When GeHfO8SiSn [Imm2] is calculated with DFT-PBE (remark: doubtful: it includes the strain energy of another functional's geometry), the energy of mixing from SnGeSi2O8 and SnGeHf2O8 in the Imm2 structure is 30.17 meV/atom.